| formula | symmetry | system | method | remark | result |
|---|---|---|---|---|---|
| α-cristobalite SiO2(101) with 4.9 single silanols per nm² | - | C atom (in C6H16O4V; bonded to 3 H and C; one of 4 alike) of the adsorbed product of the step O-VO(OiPr)2* + H2O → O-V(OH)2(OiPr)2* (earlier: VO(OiPr)3 binds at O-H and loses OiPr as iPrOH), coverage 0.61 per nm² | r2SCAN+rVV10 | the product may have lower forms | C-H bond distance 1.09 Å; interatomic distance between bonded C atoms 1.51 Å; vertical distance above the highest heavy atom of the adsorbate-free surface 1.3 Å |
| Rh in place of one Si atom in the top plane of the Si-terminated hexagonal MoSi2(10-11) surface | - | - | rev-vdW-DF2 | - | perpendicular height of rhodium measured from the outermost atoms of the clean surface 0.13 Å; displacement Δr of Rh from its nominal lattice site 0.23 Å; nearest-neighbor Rh–Si distance 2.30 Å; nearest-neighbor Rh–Mo distance 2.71 Å; q_Bader(Rh) -0.54 e; largest shift in a host atom's position 0.11 Å |
| cubic BN (F-43m) containing 5.3×10²¹ cm⁻³ substitutional Si on N sites (6.25% site fraction) | - | periodically repeated neutral impurity with -43m point symmetry, at the pure host's r2SCAN lattice constants, SOC not included | TASK on r2SCAN geometries | not checked against measurements; another form is close in energy, and other methods may prefer it; its carriers are neither clearly free nor bound | energy shift of the lowest minority-spin split CBM level relative to the undoped host 0.028 eV; spectral weight w of the lowest-lying sublevel of the minority-spin conduction-band edge 66 %; ΔE on doping, 2nd-lowest split CBM level (minority spin) 0.090 eV; spectral weight of the second-lowest CBM-derived level (minority spin) 29 % |
| O-site C with added H close to the a-Al2O3/a-In3GaZn2O8 interface | - | a-Al2O3 side of interface 1, d = 0.3 Å | HISS | one site in one model; one charge is only metastable; includes a wider rearrangement of the stack; its depth differs with its charge; the same calculation in HSE06 missed its lab check | Et − Ev (+3/+2), a-In3GaZn2O8 4.62 eV |
| diamond cubic Si | Fd-3m | Al on Si's site next to interstitial O, net spin 0 μB at charge +1 and 1 μB at charge 0 | DD-r2SCAN | one charge is never the lowest (negative U) | (+/0) level relative to the valence band maximum 0.14 eV; (+/0) level's depth below the conduction band minimum 1.00 eV |
| bare AlN(10-10) surface | - | C atom (bonded to O and Mo, and to N of the surface; C-O 1.33 Å, C-Mo 2.22 Å, C-surface N 1.35 Å) of intact adsorbed Mo(CO)6, 1.08 nm⁻² coverage | HSE06 ΔSCF on r2SCAN+rVV10 geometries | not checked against measurements; a bond of the surface opens; less sure, as electrons probably drifted into a level that the hole pulls down | C 1s binding energy shift referenced to the C bonded to O and Mo in gas-phase hexacarbonylmolybdenum -2.66 eV |
| free-standing (110) slab of nonpolar orthorhombic (Pbcn) ZrO2 with 6 cation layers | - | orientation given in the axes of a 5.0 × 5.6 × 5.2 Å cell, both faces clean, constrained to its original symmetry | r2SCAN+rVV10 | not checked against measurements; the Pbcn crystal isn't quite a minimum; keeps its phase only while its symmetry is held | γ_surf (mean of both faces) 1.72 J m⁻²; relative energy with the bulk monoclinic (P21/c) phase set to zero 492.4 meV per cation; E_rel with respect to the lowest minimum located for this film 44 meV per cation; absolute value of the vacuum-level discontinuity across the film 0.00 eV |
| amorphous InGaZnO4 of low density (5.24 g/cm³) | - | O atom (bonded to 3 In; 2.96 Å from the defect) at an O vacancy with one H 3.7 Å away (charge -1; as H on metal; the missing O was bonded to 1 In and 2 Zn; the metals nearest to the vacant site are In at 1.7 Å, Zn at 1.8 Å, Zn at 1.9 Å, Zn at 2.5 Å and Zn at 3.2 Å) | DFT (r2SCAN) | such values missed their lab check; a learned potential made the glass; metals trap two of the electrons, and in HSE06 such forms are almost never as stable as charge +1 | ¹⁷O C_Q 4.97 MHz; asymmetry parameter η of the electric field gradient tensor 0.80 |
| reaction Al(C2H5)3* → Al(C2H5)2* + C2H5* on Al/Ni-terminated NiAl(110) precovered with 1.2 iPr-dad per nm² | - | 1.64 nm² cell, iPr-dad: 1,4-diisopropyl-1,4-diazabutadiene | harmonic transition-state theory on r2SCAN+rVV10//rev-vdW-DF2 | the same calculation in rev-vdW-DF2 missed its lab check on clean surfaces' barriers; no saddle, and the path may rise further; may be too fast, as any rise to the separated fragments isn't counted | log10(kf/s⁻¹) at 200 °C 11.5; log10(kf/s⁻¹) at 300 °C 11.9; log10(kf/s⁻¹) at 400 °C 12.1; log10(reaction probability per collision from the gas) at 300 °C, site blocking by the layer ignored 0.0 |
| the gas-phase dissociative electron attachment e⁻ + Co(acac)(CO) → Co(CO)⁻ + acac | - | acac: acetylacetonato | B2GP-PLYP-D3(BJ)//ωB97X-D3(BJ) | not checked against measurements | thermodynamic energy threshold E_thr at 0 K 4.13 eV |
| gas-phase protolysis MoH2(EtCp)2 + HCl → MoH2(EtCp)Cl + EtCpH | - | EtCpH: 1-ethylcyclopentadiene | PBE0-D3(BJ)//ωB97X-D3(BJ) | the same calculation in ωB97M-V missed its lab check on transition metals' reaction enthalpies | enthalpy of reaction at 298 K 127.0 kJ mol⁻¹ |
| single water molecule introduced into a-Ga2O3 (remaining whole or reacting to form two -OH groups) | - | - | HSE06 (relaxed in HSE06) | a learned potential made the glass; not checked against measurements, and a related check on crystals missed | standard deviation of the dissociation energy into two hydroxyls over sites next to voids 0.32 eV |